crystal; space group; case; method; remark; result
tetragonal TaPt₄; I4/m, no. 87; (101) face, 13.3 Å film; LDA; -; calculated band gap 0.0 eV
orthorhombic BaYCuTe₃; Cmcm, no. 63; bromine substituting for tellurium (Br_{Te}) (6-fold site), 1 in 18; r²SCAN+rVV10; -; substitution energy -0.2 eV
rhombohedral RaGa₂Br₆; R3, no. 146; -; HSE06+D3(BJ); -; calculated smallest direct gap 4.215 eV
Zr2PdS4; I41/amd; B substituting for S, 1 in 16; PET-OMat-S (machine-learned potential); doubtful; substitution energy 4.1 eV